## C (space group Fd-3m), S on C's site next to interstitial H, charge +1, C3v symmetry
HSE06 at r²SCAN's lattice results
bond length H-S (at the defect): 1.278 Å